Calculated properties

When HfCl4 adsorbed on a full inhibitor layer of 1,2,4-triazole (bound by triazole + OH* → C2H2N3* + H2O; 4.2 per nm²), less one molecule per cell, on amorphous HfO$_2$ with 6.7×10¹⁴ OH/cm² (in-plane cell area 1.19 nm²) is calculated with r2SCAN+rVV10 (remark: one patch of a glass that a learned potential made; the adsorbed precursor has a lower state, perhaps behind a barrier), the nearest-neighbour distance from the molecule's Hf to inhibitor N is 2.35 Å, the height of the precursor Hf atom above the topmost heavy atom of the undisturbed layer is 1.4 Å and the Bader net charge of the adsorbate is -0.07 e.
When bis(ethylbenzene)molybdenum adsorbed on dried amorphous SiO$_2$ with 1.4 × 10¹⁴ free OH/cm² and strained, exposed surface Si (cell footprint 1.45 nm², gas pressure set to 10 Pa) is calculated with transition-state theory on r2SCAN+rVV10 (remark: not checked against measurements; one patch of a glass that a learned potential made; the slab has a lower form), the log10 of the equilibrium fractional coverage by the intact molecule at 250 °C, ignoring reactions is -6.1.
We ran transition-state theory on r2SCAN+rVV10 on Mo(CO)6 adsorbed on a full inhibitor layer of 1-hexyne (bound by BuCCH → C6H9* + ½ H2; 5.6 per nm²) on clean TiN(100) surface (cell footprint 1.78 nm², gas pressure set to 10 Pa) (remark: not checked against measurements; its electronic state is in doubt; with estimated vibrations) and found that its log10 of the equilibrium fractional coverage by the intact molecule at 250 °C, ignoring reactions is -10.1.
When the reaction C5H7N2* + H2O → IMe + OH* at a full inhibitor layer of 1,3-dimethylimidazol-2-ylidene (bound by IMe → C5H7N2* + ½ H2; 3.8 per nm²) on clean Ru(0001) surface (in-plane cell area 1.57 nm²) is calculated with optB88-vdW//r2SCAN+rVV10 (remark: r2SCAN+rVV10 missed its lab check on layers' densities and losses), the transition-state energy relative to the adsorbed state is 1.47 eV, the ΔE$_{TS}$ (vs. separated reactants) is 0.97 eV, the adsorbed-product state energy with respect to the isolated reactants is 0.34 eV, the reaction energy to the fully separated products, referenced to the separated reactants is 1.95 eV, the reaction energy from the separated reactants to the separated products, with the surface annealed is 1.28 eV and the desorption energy E$_{des}$ of the gas-phase product is 1.61 eV.
We ran transition-state theory on rev-vdW-DF2//r2SCAN+rVV10 on the reaction [C2H3O2]* + Hf(OiPr)4 → OiPr* + [C2H3O2]Hf(OiPr)3* (Hf(OiPr)4 = tetraisopropoxohafnium) at a full inhibitor layer of acetic acid (bound by AcOH → C2H3O2* + ½ H2; 6.7 per nm²), less one molecule per cell, on clean Cu(111) surface (cell footprint 1.48 nm², gas pressure set to 10 Pa) (remark: not checked against measurements; an unconfirmed saddle; the product can fall back, so it assumes a further step that takes 1 s; with estimated vibrations) and found that its lg(r$_{net}$ / s⁻¹) per site, competing pathways excluded, T = 150 °C is -9.5, its lg(r$_{net}$ / s⁻¹) per site, competing pathways excluded, T = 250 °C is -10.7 and its lg(r$_{net}$ / s⁻¹) per site, competing pathways excluded, T = 350 °C is -11.5.
We ran transition-state theory on optB88-vdW//r2SCAN+rVV10 on the reaction [C4H9S]* + SiH2(NEt2)2 → NEt2* + [C4H9S]SiH2(NEt2) (SiH2(NEt2)2 = bis(diethylamino)silane) at a full inhibitor layer of butanethiol (bound by BuSH → C4H9S* + ½ H2; 6.1 per nm²), less one molecule per cell, on clean W(110) surface (cell footprint 1.48 nm², gas pressure set to 10 Pa) (remark: not checked against measurements; from a constrained structure, not a true saddle; the final products' energy is unknown; the reference layer relaxed to a lower form; with estimated vibrations) and found that its lg(r$_{net}$ / s⁻¹) per site, competing pathways excluded, T = 150 °C is -49.2, its lg(r$_{net}$ / s⁻¹) per site, competing pathways excluded, T = 250 °C is -40.5 and its lg(r$_{net}$ / s⁻¹) per site, competing pathways excluded, T = 350 °C is -34.5.